Computed values

[r²SCAN+rVV10] CoAgTe2 (space group R-3m): avg. Bader charge (Ag) = 0.08 e, avg. Bader charge (Co) = 0.19 e, avg. Bader charge (Te) = -0.13 e
[DFT (r2SCAN)] Rh6TaSc (space group Fm-3m): plasma frequency = 6.05 eV, root-mean-square Fermi velocity = 6.03 ×10⁵ m/s, ρ0 × λ = 8.60 ×10⁻¹⁶ Ω m²